Computed values

Q: What does PBEsol give for the (001) surface of RhBiSe (P213) (12.6 Å film)?
A: The E_vac − E_CBM is 4.5 eV.

Q: What does r2SCAN give for a (11-20)-oriented surface of Cd2Mg2S3Te (R3m, #160) (d_slab = 6.3 Å)?
A: The E_vac − E_CBM is 3.6 eV.